DFT results

r²SCAN+U+rVV10 predicts that rhombohedral Tl3MnIn3Cl8 in R-3m has an electron density of states mass of 0.29 m_e, an effective density of conduction states at 300 K of 3.9e+18 per cm³, a distance to the next conduction band of its spin of 0.38 eV, a distance to the conduction bottom of the other spin of 0.01 eV, a hole mass of 0.68 m_e and a hole density of states mass of 0.69 m_e. r²SCAN gives orthorhombic Li4SnSe4 in Pnma an electron density of states mass of 1.6 m_e, an effective density of conduction states at 300 K of 4.9e+19 per cm³, a distance to the next conduction band of 0.00 eV, a hole mass of 0.98 m_e, a hole density of states mass of 1.3 m_e and an effective density of valence states at 300 K of 3.7e+19 per cm³. r²SCAN+U+rVV10 predicts that tetragonal Mn2Ti2O5Br2 in I4/mmm has an electron density of states mass of 2.1 m_e, an effective density of conduction states at 300 K of 7.8e+19 per cm³, a distance to the next conduction band of its spin of 0.02 eV, a hole mass of 2.6 m_e, a hole density of states mass of 6.8 m_e and an effective density of valence states at 300 K of 4.5e+20 per cm³. r²SCAN+U predicts that rhombohedral LiMnCl3 in R-3 has an electron density of states mass of 9.7 m_e, an effective density of conduction states at 300 K of 7.5e+20 per cm³, a distance to the next conduction band of its spin of 0.00 eV, a hole mass of 5.3 m_e, a hole density of states mass of 9.6 m_e and an effective density of valence states at 300 K of 7.5e+20 per cm³. r²SCAN+rVV10 gives monoclinic C14H9N3O3 in P2_1 an electron density of states mass of 7.4 m_e, an effective density of conduction states at 300 K of 5e+20 per cm³, a distance to the next conduction band of 0.00 eV, a hole mass of 19 m_e, a hole density of states mass of 14 m_e and an effective density of valence states at 300 K of 1.4e+21 per cm³. r²SCAN gives orthorhombic KIn(TeO3)2 in Pnma an electron density of states mass of 2.0 m_e, an effective density of conduction states at 300 K of 7.2e+19 per cm³, a distance to the next conduction band of 0.00 eV, a hole mass of 2.0 m_e, a hole density of states mass of 3.2 m_e and an effective density of valence states at 300 K of 1.5e+20 per cm³. r²SCAN+U+rVV10 predicts that trigonal Cs3LiCr2Br9 in P-3m1 has an electron density of states mass of 0.42 m_e, an effective density of conduction states at 300 K of 6.8e+18 per cm³, a distance to the next conduction band of its spin of 0.23 eV, a distance to the conduction bottom of the other spin of 2.42 eV, a hole mass of 2.1 m_e and a hole density of states mass of 2.6 m_e. r²SCAN+rVV10 gives monoclinic Li2LaNpTe4 in P2/m an electron density of states mass of 0.89 m_e, an effective density of conduction states at 300 K of 2.1e+19 per cm³, a distance to the next conduction band of its spin of 0.01 eV, a hole mass of 1.3 m_e, a hole density of states mass of 1.6 m_e and an effective density of valence states at 300 K of 5.1e+19 per cm³. r²SCAN gives cubic LiIn3F6 in Fm-3m an electron density of states mass of 1.3 m_e, an effective density of conduction states at 300 K of 3.7e+19 per cm³, a distance to the next conduction band of 1.29 eV, a hole mass of 1.7 m_e, a hole density of states mass of 4.0 m_e and an effective density of valence states at 300 K of 2e+20 per cm³. r²SCAN predicts that monoclinic Na2MnNp2S6 in C2/m has an electron density of states mass of 15 m_e, an effective density of conduction states at 300 K of 1.4e+21 per cm³, a distance to the next conduction band of its spin of 0.01 eV, a hole mass of 15 m_e, a hole density of states mass of 8.6 m_e and an effective density of valence states at 300 K of 6.3e+20 per cm³. r²SCAN+rVV10 gives trigonal RbAgSeCl6 in P312 an electron density of states mass of 6.4 m_e, an effective density of conduction states at 300 K of 4.1e+20 per cm³, a distance to the next conduction band of 0.06 eV, a hole mass of 14 m_e, a hole density of states mass of 15 m_e and an effective density of valence states at 300 K of 1.5e+21 per cm³. r²SCAN+U gives triclinic Ni2Mn3Nb(PO4)6 in P1 an electron density of states mass of 1.5 m_e, an effective density of conduction states at 300 K of 4.6e+19 per cm³, a distance to the next conduction band of its spin of 0.41 eV, a distance to the conduction bottom of the other spin of 0.11 eV, a hole mass of 3.5 m_e and a hole density of states mass of 2.3 m_e. r²SCAN gives RaPtCm2O5 in P4/mbm an electron density of states mass of 14 m_e, an effective density of conduction states at 300 K of 1.3e+21 per cm³, a distance to the next conduction band of its spin of 0.00 eV, a hole mass of 5.8 m_e, a hole density of states mass of 15 m_e and an effective density of valence states at 300 K of 1.4e+21 per cm³. r²SCAN+rVV10 gives rhombohedral K2TlDyI6 in R3 an electron density of states mass of 2.2 m_e, an effective density of conduction states at 300 K of 8.1e+19 per cm³, a distance to the next conduction band of 0.15 eV, a hole mass of 2.1 m_e, a hole density of states mass of 3.0 m_e and an effective density of valence states at 300 K of 1.3e+20 per cm³. r²SCAN+U+rVV10 predicts that tetragonal V3As2O9 in P4bm has an electron density of states mass of 8.4 m_e, an effective density of conduction states at 300 K of 6.1e+20 per cm³, a distance to the next conduction band of its spin of 0.00 eV, a hole mass of 16 m_e, a hole density of states mass of 13 m_e and an effective density of valence states at 300 K of 1.2e+21 per cm³. r²SCAN+rVV10 predicts that tetragonal K2ZnSn2Se6 in P4/ncc has an electron density of states mass of 0.63 m_e, an effective density of conduction states at 300 K of 1.3e+19 per cm³, a distance to the next conduction band of 0.00 eV, a hole mass of 1.2 m_e, a hole density of states mass of 3.5 m_e and an effective density of valence states at 300 K of 1.6e+20 per cm³. r²SCAN+rVV10 gives KLiNpSe3 in P21/m an electron density of states mass of 17 m_e, an effective density of conduction states at 300 K of 1.7e+21 per cm³, a distance to the next conduction band of its spin of 0.05 eV, a hole mass of 2.9 m_e, a hole density of states mass of 3.4 m_e and an effective density of valence states at 300 K of 1.5e+20 per cm³. r²SCAN+U gives rhombohedral RbCrF6 in R-3 an electron density of states mass of 12 m_e, an effective density of conduction states at 300 K of 1.1e+21 per cm³, a distance to the next conduction band of its spin of 0.00 eV, a distance to the conduction bottom of the other spin of 0.90 eV, a hole mass of 15 m_e and a hole density of states mass of 12 m_e. r²SCAN+rVV10 gives rhombohedral KLiPb2Br6 in R3 an electron density of states mass of 3.5 m_e, an effective density of conduction states at 300 K of 1.6e+20 per cm³, a distance to the next conduction band of 0.05 eV, a hole mass of 0.76 m_e, a hole density of states mass of 0.72 m_e and an effective density of valence states at 300 K of 1.5e+19 per cm³. r²SCAN+rVV10 gives monoclinic Rb3LaCe2S6 in C2/m an electron density of states mass of 2.1 m_e, an effective density of conduction states at 300 K of 7.7e+19 per cm³, a distance to the next conduction band of its spin of 0.01 eV, a distance to the conduction bottom of the other spin of 0.10 eV, a hole density of states mass of 14 m_e and an effective density of valence states at 300 K of 1.3e+21 per cm³. r²SCAN predicts that rhombohedral K4Sc3GaO8 in R-3m has an electron density of states mass of 0.54 m_e, an effective density of conduction states at 300 K of 9.9e+18 per cm³, a distance to the next conduction band of 0.43 eV, a hole mass of 2.0 m_e, a hole density of states mass of 4.2 m_e and an effective density of valence states at 300 K of 2.1e+20 per cm³. r²SCAN+rVV10 predicts that monoclinic C12H16N2O6S2 in P2_1/c has an electron density of states mass of 3.4 m_e, an effective density of conduction states at 300 K of 1.6e+20 per cm³, a distance to the next conduction band of 0.16 eV, a hole mass of 7.9 m_e, a hole density of states mass of 5.9 m_e and an effective density of valence states at 300 K of 3.6e+20 per cm³. r²SCAN+U predicts that monoclinic TlTiF4 in C2/c has an electron density of states mass of 9.9 m_e, an effective density of conduction states at 300 K of 7.8e+20 per cm³, a distance to the next conduction band of its spin of 0.00 eV, a hole mass of 25 m_e, a hole density of states mass of 18 m_e and an effective density of valence states at 300 K of 1.9e+21 per cm³. r²SCAN gives monoclinic NaCa2Al2(PO4)2(OH)F4·2H2O in P2_1/m an electron density of states mass of 0.53 m_e, an effective density of conduction states at 300 K of 9.5e+18 per cm³, a distance to the next conduction band of 1.03 eV, a hole mass of 6.5 m_e, a hole density of states mass of 11 m_e and an effective density of valence states at 300 K of 9.1e+20 per cm³. r²SCAN predicts that monoclinic InGaSnO5 in P2/m has an electron density of states mass of 0.25 m_e, an effective density of conduction states at 300 K of 3.2e+18 per cm³, a distance to the next conduction band of 1.85 eV, a hole mass of 11 m_e, a hole density of states mass of 12 m_e and an effective density of valence states at 300 K of 1.1e+21 per cm³. r²SCAN gives Er(HSO4)3-II an electron density of states mass of 1.5 m_e, an effective density of conduction states at 300 K of 4.6e+19 per cm³, a distance to the next conduction band of 0.00 eV, a hole mass of 30 m_e, a hole density of states mass of 15 m_e and an effective density of valence states at 300 K of 1.5e+21 per cm³. r²SCAN gives trigonal SrBiPuO6 in P-31c an electron density of states mass of 19 m_e, an effective density of conduction states at 300 K of 2.1e+21 per cm³, a distance to the next conduction band of its spin of 0.00 eV, a hole mass of 4.8 m_e, a hole density of states mass of 8.1 m_e and an effective density of valence states at 300 K of 5.8e+20 per cm³. r²SCAN gives orthorhombic Y3ReO7 in C222_1 an electron density of states mass of 5.9 m_e, an effective density of conduction states at 300 K of 3.6e+20 per cm³, a distance to the next conduction band of its spin of 0.63 eV, a hole mass of 3.6 m_e, a hole density of states mass of 4.0 m_e and an effective density of valence states at 300 K of 2e+20 per cm³. r²SCAN+U gives cubic Tl2MnVF6 in Fm-3m an electron density of states mass of 0.77 m_e, an effective density of conduction states at 300 K of 1.7e+19 per cm³, a distance to the next conduction band of its spin of 1.21 eV, a distance to the conduction bottom of the other spin of 0.03 eV, a hole mass of 33 m_e and a hole density of states mass of 32 m_e. r²SCAN gives TlAgBeF4 in P21/m an electron density of states mass of 2.1 m_e, an effective density of conduction states at 300 K of 7.8e+19 per cm³, a distance to the next conduction band of 2.07 eV, a hole mass of 6.7 m_e, a hole density of states mass of 13 m_e and an effective density of valence states at 300 K of 1.2e+21 per cm³. r²SCAN gives triclinic CaSi2B2O8 in P-1 an electron density of states mass of 0.98 m_e, an effective density of conduction states at 300 K of 2.4e+19 per cm³, a distance to the next conduction band of 0.95 eV, a hole mass of 2.7 m_e, a hole density of states mass of 4.6 m_e and an effective density of valence states at 300 K of 2.5e+20 per cm³. r²SCAN gives monoclinic BaH2Te2O8 in P2_1/c an electron density of states mass of 0.56 m_e, an effective density of conduction states at 300 K of 1.1e+19 per cm³, a distance to the next conduction band of 0.33 eV, a hole mass of 17 m_e, a hole density of states mass of 13 m_e and an effective density of valence states at 300 K of 1.2e+21 per cm³.